Simulation summary

| Compound | Space group | Case | Method | Remark | ρ<sub>ph</sub>(300 K) in the ab plane [μΩ·cm] | c-axis ρ<sub>e</sub>-ph at 300 K [μΩ·cm] | Electron-phonon coupling strength λ | Electron MFP at 300 K [nm] | experiment |
|---|---|---|---|---|---|---|---|---|---|
| LaNi<sub>2</sub>As<sub>2</sub> | P-3m1, trigonal | in the unit cell of SrNi<sub>2</sub>As<sub>2</sub> | r²SCAN | - | 22.98 | 27.81 | 0.318 | 6.663 | - |
| HfRhP | P-62m, hexagonal | in the unit cell of TaRhP | GGA-PBEsol | - | 115.9 | 109.8 | 0.538 | 2.810 | - |
| Sc<sub>3</sub>S<sub>2</sub> | R-3m, rhombohedral | uniaxially strained by -1.2% along [0001] | r²SCAN | - | 106.2 | 66.22 | 0.400 | 2.795 | - |
| Ti<sub>6</sub>NiAs<sub>2</sub> | P-62m, hexagonal | - | r²SCAN | - | 159.5 | 26.71 | 0.495 | 2.689 | - |
| rock-salt HfN | Fm-3m | -1% biaxial strain in the (111) plane | GGA-PBEsol | - | 10.62 | 10.53 | 0.692 | 6.351 | unstrained HfN (rock-salt, Fm-3m): resistivity 33 μΩ cm (bulk, approximate) |
| Zr<sub>3</sub>C<sub>2</sub> | R-3c, rhombohedral | - | r²SCAN | - | 55.14 | 77.32 | 0.474 | 3.387 | - |
| CaMg<sub>6</sub>Sc | P-6m2, hexagonal | in the unit cell of CaMg<sub>6</sub>Y | GGA-PBEsol | - | 20.45 | 23.49 | 0.281 | 7.449 | - |
| BaAg<sub>2</sub>Al | R-3m, rhombohedral | in the unit cell of BaCu<sub>2</sub>Al | r²SCAN | - | 11.02 | 67.37 | 0.434 | 8.651 | - |
| Y<sub>2</sub>NiZn | P4/mmm, tetragonal | - | GGA-PBEsol | doubtful | 25.29 | 32.91 | 0.404 | 5.111 | - |
| VW | P-3m1, trigonal | 3/3 SL | GGA-PBEsol | - | 7.560 | 9.281 | 0.358 | 9.036 | - |
| Rh<sub>3</sub>Zn | P6<sub>3</sub>/mmc, hexagonal | in the unit cell of Cu<sub>3</sub>Zn | r²SCAN | - | 15.11 | 29.55 | 0.374 | 5.705 | - |
| ZrAu<sub>5</sub>Sb | P4/mmm, tetragonal | in the unit cell of ZrPt<sub>5</sub>Sb | GGA-PBEsol | - | 16.42 | 30.87 | 0.389 | 7.490 | - |
| Zr<sub>6</sub>CB<sub>5</sub> | P4/mmm, tetragonal | in the unit cell of Zr<sub>6</sub>CN<sub>5</sub> | GGA-PBEsol | - | 7.130 | 10.32 | 0.414 | 10.31 | - |
| ZrRu<sub>4</sub>Al<sub>3</sub> | P4/mmm, tetragonal | - | r²SCAN | - | 15.28 | 15.13 | 0.344 | 6.678 | - |
| Ti<sub>2</sub>Au<sub>2</sub>C | R-3m, rhombohedral | - | r²SCAN | - | 61.63 | 44.37 | 0.268 | 6.064 | - |
| Ti<sub>3</sub>W<sub>3</sub>Au<sub>2</sub> | R32, rhombohedral | - | r²SCAN | doubtful | 175.3 | 151.7 | 1.229 | 1.113 | - |
| Y<sub>2</sub>ZrN<sub>3</sub> | P-3m1, trigonal | - | r²SCAN | - | 17.91 | 32.70 | 0.407 | 8.884 | - |
| LaNiCuGa | R3m, rhombohedral | - | r²SCAN | - | 24.45 | 85.91 | 0.552 | 4.509 | - |
| YHfCu<sub>4</sub>Al<sub>2</sub> | P-6m2, hexagonal | - | r²SCAN | - | 14.31 | 80.12 | 0.228 | 11.42 | - |
| ε-Fe2N-type W<sub>2</sub>C | - | - | GGA-PBEsol | - | 39.07 | 38.11 | 0.912 | 2.728 | W2C (α): resistivity 80 μΩ cm (298 K); W2C (β): resistivity 81 μΩ cm (293 K) |
| NbW<sub>2</sub>Mo<sub>5</sub> | I4/mmm, tetragonal | - | r²SCAN | - | 4.624 | 4.595 | 0.279 | 18.37 | - |
| CaScAs | P4/nmm, tetragonal | - | r²SCAN | doubtful | 69.61 | 109.6 | 0.205 | 6.387 | - |
| TiPdSn | P6<sub>3</sub>/mmc, hexagonal | - | GGA-PBEsol | - | 82.17 | 16.45 | 0.503 | 2.968 | - |
| TaCo2Cu | P4/mmm | - | r²SCAN | - | 9.899 | 9.868 | 0.069 | 37.90 | - |
| zeta-V<sub>4</sub>C<sub>3</sub> | - | - | GGA-PBEsol | - | 24.44 | 50.00 | 0.292 | 5.660 | - |
| Ca<sub>2</sub>Pd<sub>3</sub>Ge | R-3m, rhombohedral | - | GGA-PBEsol | - | 17.88 | 7.940 | 0.192 | 16.16 | - |
| Mo<sub>3</sub>Rh<sub>2</sub>Pt | P4/mmm, tetragonal | - | r²SCAN | - | 11.40 | 15.59 | 0.451 | 10.12 | - |
| Ta<sub>3</sub>ZrC<sub>4</sub> | P-6m2, hexagonal | - | r²SCAN | - | 60.15 | 41.82 | 0.912 | 3.542 | - |
| TiTa<sub>2</sub>W<sub>3</sub>N<sub>6</sub> | P3m1, trigonal | - | GGA-PBEsol | doubtful | 143.6 | 1220 | 2.176 | 1.102 | - |
| ScSe | P-6m2, hexagonal | - | r²SCAN | - | 72.35 | 100.4 | 0.896 | 1.617 | - |
| CaCu2GaSi | I4mm | on the lattice of CaRh2GaSi | r²SCAN | - | 17.60 | 11.51 | 0.476 | 7.662 | - |
| Rh3Al | I4/mmm | - | r²SCAN | - | 34.75 | 41.64 | 0.333 | 6.014 | - |